Simulation summary

- D022 VPd3 (I4/mmm), biaxially strained by +1% in the (001) plane: optB88-vdW average DOS within approximately ±0.2 eV of the Fermi level 0.863 states/eV per atom, Fermi-surface average of vF 2.849 10⁵ m/s, spin polarization near the Fermi level 36.42 %, largest atomic spin magnetic moment 0.634 Bohr magnetons
- RuIr2 (I4/mmm), lattice parameters set to RuPt2 values: rSCAN average DOS within approximately ±0.2 eV of the Fermi level 0.887 states/eV per atom, Fermi-surface average of vF 6.233 10⁵ m/s
- CdTlF6 (R-3): PBEsol average DOS within approximately ±0.2 eV of the Fermi level 0.521 states/eV per atom
- CuAl7 (Fm-3m), lattice parameters set to AgAl7 values: r²SCAN (remark: doubtful) average DOS within approximately ±0.2 eV of the Fermi level 0.300 states/eV per atom
- ordered VW0.5Mo0.5 (Fm-3m), P = 6 GPa: HSEsol average DOS within approximately ±0.2 eV of the Fermi level 0.560 states/eV per atom, Fermi-surface average of vF 7.739 10⁵ m/s
- PtNiCuAl3 (P4mm): WC+SOC average DOS within approximately ±0.2 eV of the Fermi level 0.311 states/eV per atom
- In2Sc2Zr (I4/mmm): PBEsol average DOS within approximately ±0.2 eV of the Fermi level 1.053 states/eV per atom, ħω_p (directional average) 3.947 eV, basal-plane Drude plasma energy ħω_p 4.563 eV, Drude ħω_p (c-axis component) 2.259 eV, product of resistivity and electron mean free path, averaged over directions 12.27 10⁻¹⁶ Ω m², ρλ perpendicular to the c-axis 9.463 10⁻¹⁶ Ω m²
- ordered In0.5Al0.5P0.25Sb0.75 (R3m), biaxially strained by -2% in the (0001) plane: PBEsol average DOS within approximately ±0.2 eV of the Fermi level 0.068 states/eV per atom, energy relative to the unstrained structure 7.858 meV per atom, average in-plane stress (tensile positive) -2.188 GPa
- InMnVBr6 (P312): PBEsol average DOS within approximately ±0.2 eV of the Fermi level 0.631 states/eV per atom, spin polarization near the Fermi level 99.97 %, largest atomic spin magnetic moment 4.358 Bohr magnetons
- TiFeCoIn (F-43m): vdW-DF2 average DOS within approximately ±0.2 eV of the Fermi level 0.404 states/eV per atom, Fermi-surface average of vF 1.806 10⁵ m/s, VRH shear modulus G 71.18 GPa, Young's modulus (Voigt–Reuss–Hill average) 183.3 GPa, C11 233.9 GPa, C12 98.95 GPa
- Nb2Mo2CN2 (Imm2): HSE03 average DOS within approximately ±0.2 eV of the Fermi level 0.354 states/eV per atom
- TiAl2 (Cmmm), biaxially strained by -2% in the (100) plane: HSE06 average DOS within approximately ±0.2 eV of the Fermi level 0.288 states/eV per atom, energy relative to the unstrained structure 9.966 meV per atom, average in-plane stress (tensile positive) -5.336 GPa
- tantalum(IV) sulfide (P-3m1), lattice parameters set to TaSe2 values: r2SCAN+D3(BJ) average DOS within approximately ±0.2 eV of the Fermi level 0.613 states/eV per atom, Fermi-surface average of vF 4.747 10⁵ m/s
- Ti2Nb2C3 (I4/mmm): HSE06 average DOS within approximately ±0.2 eV of the Fermi level 0.442 states/eV per atom
- AgAuSe2 (C2/m): r²SCAN average DOS within approximately ±0.2 eV of the Fermi level 0.131 states/eV per atom
- ordered Mg0.5Zn0.5La2 (P4/mmm): r²SCAN average DOS within approximately ±0.2 eV of the Fermi level 1.267 states/eV per atom, ħω_p (directional average) 3.816 eV, basal-plane Drude plasma energy ħω_p 4.311 eV, Drude ħω_p (c-axis component) 2.550 eV, product of resistivity and electron mean free path, averaged over directions 12.75 10⁻¹⁶ Ω m², ρλ perpendicular to the c-axis 10.47 10⁻¹⁶ Ω m²